MgCdSSe (P3m1), under biaxial strain of +1.5% in the (11-20) plane by rSCAN -> electron effective mass m* 0.19 m_0
zirconium tungsten oxide ZrWO5 (I4mm) by DFT-PBE -> electron effective mass m* 0.44 m_0
Ag3AsS3 (R3c), ε_[0001] = -1.5%, uniaxial by DFT (LDA) -> electron effective mass m* 0.45 m_0
copper selenide Cu2Se (Pn-3m), at 1.5 GPa by DFT-PBE -> electron effective mass m* 0.35 m_0